LDA predicts that trigonal Sn$_{2}$Si$_{6}$C$_{7}$Ge (P3m1, no. 156) (+0.8% (0001) biaxial strain) has a D(E) averaged from about 0.4 eV below to about 0.4 eV above E$_{F}$ of 0.102 states/eV per atom and an average of the two in-plane principal stresses (tension taken as positive) of 2.994 GPa.
SCAN gives monoclinic PbSi$_{5}$Ge$_{4}$C$_{2}$ (Cm, no. 8) (+0.5% (001) biaxial strain) a D(E) averaged from about 0.4 eV below to about 0.4 eV above E$_{F}$ of 0.090 states/eV per atom.
r²SCAN predicts that cubic TlLiTi$_{4}$O$_{8}$ (F$\bar{4}$3m, no. 216) has a D(E) averaged from about 0.4 eV below to about 0.4 eV above E$_{F}$ of 0.327 states/eV per atom, a degree of spin polarisation around E$_{F}$ of 53.38 % and a largest single-site spin moment (m$_{max}$) of 0.437 μB.
GGA-PBE gives hexagonal TaNbN$_{2}$ (P$\bar{6}$, no. 174) (-0.8% (0001) biaxial strain) a D(E) averaged from about 0.4 eV below to about 0.4 eV above E$_{F}$ of 0.125 states/eV per atom.
r²SCAN predicts that monoclinic NbW$_{2}$MoSi$_{8}$ (P2/m, no. 10) (+1% (010) biaxial strain) has a D(E) averaged from about 0.4 eV below to about 0.4 eV above E$_{F}$ of 0.199 states/eV per atom.
GGA-PBEsol gives CrTi6C4Al (P-6m2) (+1% biaxial strain in the (0001) plane) a D(E) averaged from about 0.4 eV below to about 0.4 eV above E$_{F}$ of 0.455 states/eV per atom, a degree of spin polarisation around E$_{F}$ of 4.17 % and a largest single-site spin moment (m$_{max}$) of 2.594 μB.
LDA predicts that trigonal Sn$_{5}$Pb$_{7}$Si$_{4}$ (P3m1, no. 156) has a D(E) averaged from about 0.4 eV below to about 0.4 eV above E$_{F}$ of 0.194 states/eV per atom.
GGA-PBE predicts that orthorhombic CoSi$_{2}$ (cobalt disilicide) (Cmce, no. 64) (with the lattice vectors of CoGe$_{2}$) has a D(E) averaged from about 0.4 eV below to about 0.4 eV above E$_{F}$ of 0.431 states/eV per atom.
r2SCAN+rVV10 gives monoclinic PtCo$_{7}$Ge$_{7}$Si (Cm, no. 8) (-1% (010) biaxial strain) (remark: doubtful) a D(E) averaged from about 0.4 eV below to about 0.4 eV above E$_{F}$ of 0.514 states/eV per atom.
GGA-PBEsol predicts that monoclinic Pd$_{2}$Se$_{3}$S (P2$_{1}$, no. 4) (remark: doubtful) has a D(E) averaged from about 0.4 eV below to about 0.4 eV above E$_{F}$ of 0.229 states/eV per atom.
GGA-PBE gives trigonal TaNbAl$_{10}$ (P312, no. 149) (+0.75% (0001) biaxial strain) (remark: doubtful) a D(E) averaged from about 0.4 eV below to about 0.4 eV above E$_{F}$ of 0.483 states/eV per atom.
PBE+rVV10L gives VZr (Pm-3m) (+1.2% uniaxial strain along [001]) a D(E) averaged from about 0.4 eV below to about 0.4 eV above E$_{F}$ of 1.145 states/eV per atom, a largest single-site spin moment (m$_{max}$) of 1.947 μB, a ΔE vs. the undeformed cell of 0.689 meV per atom and a uniaxial stress (+ tensile, − compressive) of 0.990 GPa.